{"formula": "adsorbed H atom on Si-precovered Mo(110), Si precoverage 14.3 × 10¹⁴ cm⁻²", "case": "1.75 nm² of surface per periodic cell", "xc": "RPBE//rev-vdW-DF2", "remark": "the same calculation in rev-vdW-DF2 missed its lab check on clean surfaces; the surface itself rearranges; the clean surface's cell may differ in width", "change in adsorption energy relative to the clean surface (positive = weaker binding) [eV]": 0.25}
{"formula": "CHOH(ads) on Ru(0001) with an initial EtCp coverage of 1.9 per nm²", "case": "1.59 nm² of surface per periodic cell", "xc": "RPBE//rev-vdW-DF2", "remark": "the same calculation in rev-vdW-DF2 missed its lab check on clean surfaces; an adsorbed state may be short-lived; the clean surface's cell may differ in width", "change in adsorption energy relative to the clean surface (positive = weaker binding) [eV]": 0.30}